Ga$_5$Ba$_6$O (space group R$\bar{3}$c, no. 167) / rev-vdW-DF2 (remark: doubtful: the average over energy may be far from the value at the Fermi level itself, and can even change the other way) / mean density of states in a window of roughly ±0.4 eV centred on E$_F$: 0.491 states/eV per atom
Sn4SbP2 (space group R-3m) / SG4 / mean density of states in a window of roughly ±0.2 eV centred on E$_F$: 0.374 states/eV per atom